crystal  space group  case  theory  remark  result
MnSiN2  Pna21, orthorhombic  Sb incorporated on the Si sublattice (SbSi), 1-in-8 replacement  GGA-PBEsol  -  net spin magnetisation per cell 1 μB; highest spin moment of any atom 3.468 μB
cubic La2O3  Ia-3  Ti substituting for La (site 2 of 2), 1 in 16  DFT-LDA  -  net spin magnetisation per cell 0.933 μB; highest spin moment of any atom 0.877 μB
H12CrN4Cl2I  C2/m  S substituting for Cl, 1 in 4  GGA-PBEsol  -  net spin magnetisation per cell 4.995 μB; highest spin moment of any atom 2.840 μB
PbSi2C3  Imm2  Ga substituting for Si, 1 in 10  PBEsol+D3(BJ)  doubtful  net spin magnetisation per cell 0.000 μB; highest spin moment of any atom 0.000 μB
NiO  R-3m, rhombohedral  neutral O interstitial (O_i), supercell of 28 atoms  PBEsol+U  -  net spin magnetisation per cell 0.000 μB; highest spin moment of any atom 1.630 μB
MnZnAl4Te8  P1  neutral Li interstitial, 28-atom cell  GGA-PBE  -  net spin magnetisation per cell 9 μB; highest spin moment of any atom 3.802 μB
L12 AlFe3  -  neutral Al monovacancy (VAl), supercell of 32 atoms  GGA-PBEsol  doubtful  net spin magnetisation per cell 55.06 μB
ordered BiSbSe0.5Te2.5  Cm, monoclinic  neutral Sb monovacancy (VSb) (next to 3 Se and 3 Te), supercell of 30 atoms  DFT-LDA  doubtful  net spin magnetisation per cell 0.002 μB; highest spin moment of any atom 0.000 μB
ordered Hf0.75Zr0.25O2  I-42m, tetragonal  neutral Hf monovacancy (VHf) (site 2 of 2), supercell of 48 atoms  GGA-PBEsol  -  net spin magnetisation per cell 4.001 μB; highest spin moment of any atom 0.585 μB
AgAlTe2  I-42d  Ge substituting for Al, 1 in 10  r²SCAN  -  net spin magnetisation per cell 0.992 μB; highest spin moment of any atom 0.113 μB
M'-YTaO4  P2/c, monoclinic  H incorporated on the O sublattice (HO) (3-fold site), 1-in-16 replacement  GGA-PBEsol  -  net spin magnetisation per cell 1 μB; highest spin moment of any atom 0.541 μB
perovskite KNiF3  -  neutral K monovacancy (VK), supercell of 40 atoms  r2SCAN+rVV10  doubtful  net spin magnetisation per cell 0.001 μB; highest spin moment of any atom 1.748 μB
Lu2NbVO8  I-4  Ti substituting for Lu (site 2 of 2), 1 in 4  GGA-PBEsol  -  net spin magnetisation per cell 0.961 μB; highest spin moment of any atom 0.241 μB
scheelite-type BaWO4  I41/a  neutral Ba vacancy, 24-atom cell  LDA+U  doubtful: the moment doesn't fit the electron count, so bands are partly filled on this k-mesh  net spin magnetisation per cell 0.793 μB; highest spin moment of any atom 0.079 μB
In3GaP4  Amm2  Ti substituting for In (site 2 of 2), 1 in 12  GGA-PBEsol  -  net spin magnetisation per cell 0.926 μB; highest spin moment of any atom 0.553 μB
ordered Hf0.5Zr0.5O2  P-4m2, tetragonal  N incorporated on the O sublattice (NO) (next to 2 Hf), -1% equibiaxial strain parallel to (001), N doping level 12.5%  SCAN  -  net spin magnetisation per cell 1 μB; highest spin moment of any atom 0.493 μB
CdCr2S4  I41/amd, tetragonal  Ga incorporated on the Cd sublattice (GaCd), 1-in-4 replacement  optB88-vdW  doubtful: the moment doesn't fit the electron count, so bands are partly filled on this k-mesh  net spin magnetisation per cell 23.16 μB; highest spin moment of any atom 3.008 μB
MgInAlO4  R3m, rhombohedral  neutral Al monovacancy (VAl), supercell of 28 atoms  GGA-PBEsol  -  net spin magnetisation per cell 3.001 μB; highest spin moment of any atom 0.467 μB
ScGa2Al3N6  Cm, monoclinic  neutral Al monovacancy (VAl) (site 1 of 3), supercell of 36 atoms  r²SCAN  -  net spin magnetisation per cell 3 μB; highest spin moment of any atom 0.580 μB
ordered Ga0.5Al0.5N  Pmc21, orthorhombic  neutral Al monovacancy (VAl), supercell of 32 atoms  PBE+D3(BJ)  -  net spin magnetisation per cell 3 μB; highest spin moment of any atom 0.427 μB
ordered Ge0.875Si0.125  P3m1, trigonal  P incorporated on the Si sublattice (PSi), 1-in-4 replacement  PBE0  doubtful  net spin magnetisation per cell 0.000 μB; highest spin moment of any atom 0.000 μB
CrF3  R-3c  S substituting for F, 1 in 24  vdW-DF2  -  net spin magnetisation per cell 23 μB; highest spin moment of any atom 2.741 μB
MnZnS2  Cm, monoclinic  Mg incorporated on the Zn sublattice (MgZn), 1-in-8 replacement  DFT-LDA  -  net spin magnetisation per cell 0.000 μB; highest spin moment of any atom 4.265 μB
ordered W0.25Mo0.75Te2  P-6m2, hexagonal  vanadium incorporated on the Mo sublattice (site 2 of 2), 1-in-9 replacement  rev-vdW-DF2  doubtful: the moment doesn't fit the electron count, so bands are partly filled on this k-mesh  net spin magnetisation per cell 0.542 μB; highest spin moment of any atom 0.239 μB